Calculated properties

1. amorphous Ga-Zn oxide (Ga:Zn = 1:2), O atom (bonded to 1 Ga and 3 Zn; 3.95 Å from the defect) at interstitial H (charge +1; as a hydroxyl; nearest metals Zn at 2.2 Å, Ga at 2.5 Å, Zn at 2.5 Å, Zn at 2.9 Å and Ga at 3.0 Å): r2SCAN (remark: such values missed their lab check; a learned potential made the glass) ¹⁷O quadrupolar coupling constant C_Q -3.59 MHz, asymmetry parameter of the nuclear quadrupole interaction 0.23
2. In-Ga-O in the amorphous phase (In:Ga at. ratio 3:1), O atom (bonded to 2 In and 1 Ga; 2.44 Å from the defect) (the higher in coupling of 2 such) at interstitial H (charge -1; as H on metal; nearest metals In at 2.0 Å, In at 2.1 Å, In at 2.1 Å, In at 2.4 Å and In at 4.0 Å): HSE06 on r2SCAN geometries (remark: such values missed their lab check; a learned potential made the glass; usually not the lowest form at this charge) ¹⁷O quadrupolar coupling constant C_Q 5.31 MHz
3. amorphous Ga-Zn oxide (Ga:Zn = 2:1), O atom (bonded to 3 Ga; 2.80 Å from the defect) at interstitial H (charge -1; as a hydroxyl; nearest metals Ga at 2.2 Å, Ga at 2.2 Å, Zn at 2.4 Å, Ga at 2.9 Å and Ga at 3.1 Å): HSE06 on r2SCAN geometries (remark: such values missed their lab check; a learned potential made the glass; metals trap two of the electrons) ¹⁷O quadrupolar coupling constant C_Q 4.78 MHz
4. amorphous InGaZnO_x (In/Ga/Zn molar ratio 3/1/1), O atom (bonded to 4 In; 2.74 Å from the defect) at an O vacancy (charge 0; the missing O was bonded to 4 In; nearest metals In at 1.9 Å, In at 2.3 Å, In at 2.6 Å, In at 2.6 Å and In at 2.8 Å): LAK on r2SCAN geometries (remark: such values missed their lab check; a learned potential made the glass; it may ionize in a larger cell) ¹⁷O quadrupolar coupling constant C_Q 3.05 MHz
5. amorphous In-Ga-Zn oxide (In:Ga:Zn = 1:3:2), O atom (bonded to 1 In, 1 Ga and 2 Zn at 1.86 to 2.26 Å), defect-free, quenched sample 8: r2SCAN with semicore states (remark: such values missed their lab check; a learned potential made the glass) ¹⁷O quadrupolar coupling constant C_Q -2.57 MHz
6. Ga-Zn-O in the amorphous phase (Ga:Zn at. ratio 1:5), O atom (bonded to 1 Ga and 2 Zn at 1.81 to 1.98 Å), quenched structure 6, no defects: LAK on r2SCAN geometries (remark: such values missed their lab check; a learned potential made the glass) ¹⁷O quadrupolar coupling constant C_Q 3.71 MHz
7. amorphous InGaZnO_x (In/Ga/Zn molar ratio 2/3/1), O atom (bonded to 2 In and 1 Zn; 2.99 Å from the defect) at interstitial H (charge +1; as a hydroxyl; nearest metals Ga at 2.3 Å, Zn at 2.5 Å, In at 2.6 Å, Ga at 3.0 Å and In at 3.2 Å): r2SCAN (remark: such values missed their lab check; a learned potential made the glass) ¹⁷O quadrupolar coupling constant C_Q 4.55 MHz, asymmetry parameter of the nuclear quadrupole interaction 0.70
8. In-Ga-O in the amorphous phase (In:Ga at. ratio 2:1), O atom (bonded to 3 In and 1 Ga at 1.93 to 2.34 Å), quenched structure 4, no defects: LAK on r2SCAN geometries (remark: such values missed their lab check; a learned potential made the glass) ¹⁷O quadrupolar coupling constant C_Q -0.96 MHz